When Mg<sub>2</sub>PBr (R3m) is calculated with GW (G0W0@PBE), the calculated E<sub>gap</sub> is 1.48 eV.
We ran HSE06 on W<sub>2</sub>MoSi<sub>6</sub> (C222) (-1% uniaxial strain along [001]) and found that its calculated E<sub>gap</sub> is 0.30 eV.
When LaBiIn2O6 (R32) is calculated with PBE+D4, the calculated E<sub>gap</sub> is 2.00 eV.
We ran r2SCAN on HfZr<sub>2</sub>TiO<sub>8</sub> (Cmmm) and found that its calculated E<sub>gap</sub> is 2.91 eV.